Computed values

| compound | space group | case | method | remark | result |
|---|---|---|---|---|---|
| B4NbTa3 | Pm-3m | - | RPA@r2SCAN | - | E_form -0.67 eV/atom |
| Ga3La | C2/m | (010) face, 10.6 Å film | PBEsol | - | near-Fermi-level density of states (DOS, window half-width ≈ 0.2 eV) 0.420 states/eV per atom |
| Al3V2 | - | (100) film, about 9 Å thick ({310} on the underlying cubic axes) | HSE06 | - | calculated electronic band gap 0.00 eV |
| InAl3N2As2 | P3m1 | - | LDA | doubtful: it includes the strain energy of another functional's geometry | E_form -0.42 eV/atom |
| AsAuO3 | C2/m | (100) face, 9.7 Å film | HLE17 | - | conduction band minimum below the vacuum level 7.29 eV |
| zincblende titanium(IV) carbide | - | neutral interstitial Cu atom, 54-atom cell | LDA | doubtful | net magnetic moment of the simulation cell (spin only) 0.000 Bohr magnetons; max. atomic spin moment m_s 0.000 Bohr magnetons |
| ZrSnSe4 | Cmc21 | sheet, 1 layer | r2SCAN+D3(BJ) | - | ionization potential (IP) 5.22 eV |
| CoMgNNi2 | P4/mmm | - | SevenNet-0 (machine-learned potential) | - | atomic volume 11.0 Å³ per atom |